DFT results

According to GGA-PBE, ScInSiGeO7 (P1) has a mean distance from Si to its 4 nearest neighbours of 1.651 Å.